First-principles data

When orthorhombic Cu2AlTeSe2 (No. 36) is calculated with r²SCAN+D3(BJ), the ΔHf is -0.42 eV per atom.
We ran PBEsol on Y4Os2Ni2SiGe7 (Cm) and found that its ΔHf is -0.64 eV per atom.
When NbVC (Pnma) is calculated with r2SCAN, the ΔHf is -0.55 eV per atom.
When Pd2P (Cmc21) is calculated with PET-MAD-S 1.6 (machine-learned potential), the ΔHf is -0.44 eV per atom.
We ran PBEsol on trigonal ordered Na0.5Li0.5BeP (No. 164) and found that its ΔHf is -0.50 eV per atom.
When tetragonal Sc3PtNi2 (No. 123) is calculated with HSE06 (remark: doubtful: it includes the strain energy of another functional's geometry), the ΔHf is -0.80 eV per atom.
We ran r2SCAN on monoclinic ordered ZrGe0.5Si0.5O4 (No. 5) (remark: doubtful: it includes the strain energy of another functional's geometry) and found that its ΔHf is -2.92 eV per atom.
We ran SCAN+rVV10 on tetragonal KTaN2 (No. 122) (remark: doubtful: it includes the strain energy of another functional's geometry) and found that its ΔHf is -1.15 eV per atom.